Calculated properties

Calculations on YbCd(OH)2Br2 (space group P3m1) with hybrid DFT (HSE06) yield a calculated band gap of 0.36 eV.